crystal	space group	system	method	remark	net magnetic moment of the simulation cell (spin only) [μB]	maximum local spin moment [μB]
Ga5Al2PAs6	Cm	point defect Sn_{Al} (site 2 of 2), 1 in 6	DFT-PBEsol	doubtful	0.178	0.022